Calculated properties

The reaction Si-H* + ZrI4 → Si-ZrI3* + HI (ligand exchange on a hydrogen-ended surface) on Si(100)-(2×1), with one H on each dimer atom (1.18 nm² cell) was studied in r2SCAN+rVV10, where its equilibrium length of the product's newly created Zr-Si bond equals 2.67 angstrom.